{"formula": "Ni8N", "sg": "No. 225", "case": "AFM stacking of FM (001) layers", "xc": "PBEsol", "DOS near EF (about ±0.2 eV) [states/eV per atom]": 1.393, "spin polarization near the Fermi level [%]": -41.17, "largest local spin magnetic moment μ_spin [μ_B]": 0.605, "relative energy E_rel (FM-initialized state taken as zero) [meV per Ni atom]": 0.00}
{"formula": "YSc2InN", "sg": "P4/mmm", "case": "+1.5% biaxial strain in the (100) plane", "xc": "PBEsol", "DOS near EF (about ±0.2 eV) [states/eV per atom]": 0.477, "strain-induced change in total energy [meV/atom]": 5.644, "average in-plane stress (tensile positive) [GPa]": 3.225}
{"formula": "ZrTiSe2Te2", "sg": "P3m1", "xc": "LDA", "DOS near EF (about ±0.2 eV) [states/eV per atom]": 0.349}
{"formula": "PtRh6", "sg": "No. 12", "case": "[010] axis strained uniaxially by +1.6%", "xc": "PBEsol", "DOS near EF (about ±0.2 eV) [states/eV per atom]": 1.390, "strain-induced change in total energy [meV/atom]": 3.430, "uniaxial stress (tension positive) [GPa]": 5.044}
{"formula": "RuPdSi4", "sg": "R-3m", "xc": "SCAN+rVV10", "DOS near EF (about ±0.2 eV) [states/eV per atom]": 0.334}
{"formula": "PdAgF4", "sg": "C2/m", "xc": "vdW-DF-C09", "DOS near EF (about ±0.2 eV) [states/eV per atom]": 0.549}
{"formula": "Ni3IrGe2Si2", "sg": "No. 6", "case": "[001] axis strained uniaxially by -1.2%", "xc": "PBEsol", "DOS near EF (about ±0.2 eV) [states/eV per atom]": 0.292, "strain-induced change in total energy [meV/atom]": 0.944, "uniaxial stress (tension positive) [GPa]": -1.898}
{"formula": "Ga2TaZr3", "sg": "No. 164", "xc": "r²SCAN", "DOS near EF (about ±0.2 eV) [states/eV per atom]": 0.752}